DFT results

crystal; symmetry; case; theory; remark; result
C3F5AuClN; P21/m; -; HSE06+D3; -; mean distance from the F site to its first shell of neighbours 1.334 Å
Ti-Ag-Au compound Ti3Ag3Au; Cmmm; (010) biaxial strain, ε = -2.4%; GGA-PBEsol; -; volume 16.1 Å³/atom
CH3F2NOS; P-1; -; mBEEF; -; mean electron mass 1.11 m_e
ordered AuIn0.5Ga0.5S2; I-42m; -; SCAN; doubtful: it includes the strain energy of another functional's geometry; energy of formation -0.40 eV/atom
manganese phosphide Mn3P; I-4; +1.6% uniaxial strain parallel to [001]; HSE; -; net moment 2.27 μB/atom
C6H6In2F2S4; P-1; at 1 GPa; HSE06+D3; -; calculated smallest direct gap 4.283 eV
MgCuSTe; P4/mmm; -; MS-B86bl; -; calculated band gap 0.00 eV
ordered Sn0.625Ge0.375O; P4mm; (001) biaxial strain, ε = +1.5%; r2SCAN+rVV10; doubtful: two programs disagree under rev-vdW-DF2; hole mass (harmonic mean over directions) 2.268 m_e
scandium cobalt vanadium oxide Sc2CoVO6; R3; -; GGA-PBEsol; -; largest spin moment on one atom 2.168 μB
Zr-Pt-Cu compound Zr4PtCu; I422; -; BEEF-vdW; -; density of states within about 0.2 eV of the Fermi level 1.117 states/eV per atom
K2NiF4-type Sr2SnO4; I4/mmm; -3% uniaxial strain parallel to [110]; GGA-PBEsol; -; volume 14.5 Å³/atom
BaTeSe2; P4mm; -; r²SCAN; doubtful: the k-mesh, or the interpolation on it, may be too coarse; density of states within about 0.2 eV of the Fermi level 0.014 states/eV per atom